Computed values

Q: What does perturbation theory (r2SCAN) give for emplectite (CuBiS<sub>2</sub>) (temperature: 600, bands: hse06, carriers: electrons, doping: 19)?
A: The ε<sub>∞</sub> (AMSET input) is 12.9.

Task: estimate the Boltzmann equation in r2SCAN result for LuCuZnAs2 (space group P3m1) (temperature: 300).
Answer: BTE-calculated mean phonon thermal conductivity κ<sub>ph</sub> at 300 K using the r²SCAN functional 2.89 W/(m K), smallest principal value of the lattice thermal conductivity tensor at 300 K from the Boltzmann transport equation with r²SCAN 1.60 W/(m K), max/min LTC anisotropy at 300 K (DFT-r2SCAN + BTE) 2.21, average phonon linewidth-to-frequency ratio at 300 K from the Boltzmann transport equation with r2SCAN 4.51 % and proportion of κ<sub>L</sub> due to wave-like phonon tunnelling at 300 K (Boltzmann equation, r2SCAN) 5.04 %